crystal; case; method; remark; average Bader charge of the cations in cation plane 1 [e]; average Bader charge of the cations in cation plane 2 [e]; average Bader charge of the cations in cation plane 3 [e]; average Bader charge of the cations in cation plane 4 [e]; average Bader charge of the cations in cation plane 5 [e]; average Bader charge of the cations in cation plane 6 [e]
shorted metal-ferroelectric-metal structure of Pca2_1 HfO2(001) with Ti-terminated TiN(111) as top and bottom electrodes; 8 cation planes thick, rock-salt TiN strained to fit the film, abrupt single-domain model, polarization counted from cubic fluorite, with 1/2 F added for each outermost cation at its top interface, polarized toward the top interface, planes counted from the interface that the polarization points away from; r²SCAN+rVV10; not checked against measurements; 2.16; 2.65; 2.66; 2.66; 2.66; 2.65
a shorted capacitor of wurtzite Al0.67Sc0.33N (0001) between Ti-ended TiN(111) electrodes; 8 cation planes thick, ordered alloy with zigzag chains of the rarer cation, rock-salt TiN strained to fit the film, abrupt single-domain model, with W in place of the metal of the electrode's first plane at its top interface, polarized toward the top interface, planes counted from the interface that the polarization points away from; r²SCAN+rVV10; "not checked against measurements; the electrode is strained by up to 5.6%; an electrode reconstructed"; 2.14; 2.23; 2.23; 2.23; 2.23; 2.23
shorted metal-ferroelectric-metal structure of Pca2_1 HfO2(001) with O-terminated RuO2(100) as top and bottom electrodes; 8 cation planes thick, rutile RuO2 strained to fit the film, abrupt single-domain model, polarization counted from cubic fluorite, polarized from bottom to top, with one O moved from the film's outermost layer into the electrode at the bottom interface, one per 79 Å², neutral cell, planes counted from the interface that the polarization points away from; r²SCAN+rVV10; "not checked against measurements; an electrode reconstructed"; 2.63; 2.66; 2.66; 2.66; 2.66; 2.65
MFM capacitor at 0 V (ferroelectric: Pca21 Hf0.5Zr0.5O2 (111), both electrodes: Pt (111)); 6 cation planes thick, ordered alloy, fcc Pt strained to fit the film, abrupt single-domain model, polarization counted from cubic fluorite, with Ta in place of all the outermost cations and 1/2 O added for each outermost cation at its top interface, polarized away from the top interface, planes counted from the interface that the polarization points away from; r²SCAN+rVV10; "not checked against measurements; an electrode reconstructed"; 2.91; 2.67; 2.67; 2.67; 2.67; 2.58
short-circuited stack of SrO-terminated SrRuO3(001) bottom electrode, tetragonal P4mm BaTiO3 (001) film and Pt(001) top electrode; 17-cation-plane film with TiO2 terminations, cubic-perovskite SrRuO3 and fcc Pt matched to the film in-plane lattice, sharp interfaces, single domain, P pointing toward the bottom interface, planes counted from the top; r²SCAN+rVV10; not checked against measurements; 2.18; 1.57; 2.29; 1.56; 2.29; 1.56
zero-bias MIM junction of FE HfO2(001) (Pca2_1) with Mo(110) on both sides; film 10 cation planes thick, Mo (bcc) strained to fit the film, abrupt monodomain interfaces, cubic-fluorite reference for polarization, planes numbered starting from the interface P leaves; r²SCAN+rVV10; not checked against measurements; 2.45; 2.66; 2.66; 2.66; 2.66; 2.66
zero-bias junction of w-Zn0.67Mg0.33O(0001) with Al-terminated CoAl(001) on both sides; 8 cation planes thick, ordered alloy with zigzag chains of the rarer cation, CsCl-type CoAl strained to fit the film, single domain, planes counted from the interface that the polarization points away from; r²SCAN+rVV10; "not checked against measurements; an interface reacted"; 1.29; 1.40; 1.40; 1.40; 1.40; 1.40
a shorted capacitor of polar (Pca21) ZrO2 (111) between Ru(0001) electrodes; 6 cation planes thick, hcp Ru strained to fit the film, abrupt single-domain model, polarization counted from cubic fluorite, with 1 O removed for each outermost cation at its top interface, polarized toward the top interface, planes counted from the interface that the polarization points away from; r²SCAN+rVV10; not checked against measurements; 2.57; 2.68; 2.68; 2.68; 2.67; 2.03
a shorted capacitor of polar (Pca21) Hf0.5Zr0.5O2 (001) between Mo(110) electrodes; 8 cation planes thick, ordered alloy, bcc Mo strained to fit the film, abrupt single-domain model, polarization counted from cubic fluorite, with Zn in place of all the outermost cations and 1 O removed for each outermost cation at its top interface, polarized away from the top interface, planes counted from the interface that the polarization points away from; r²SCAN+rVV10; not checked against measurements; 0.81; 2.66; 2.68; 2.68; 2.68; 2.68
PbTiO3(001) thin-film capacitor (polar tetragonal P4mm phase) with VN(001) electrodes at zero bias (short circuit); 16 cation planes thick, ending in TiO2 below and PbO above, rock-salt VN strained to fit the film, abrupt single-domain model, polarized toward the top interface, planes counted from the interface that the polarization points away from; r²SCAN+rVV10; "not checked against measurements; the electrode is strained by up to 5.3%"; 2.26; 1.43; 2.29; 1.43; 2.29; 1.43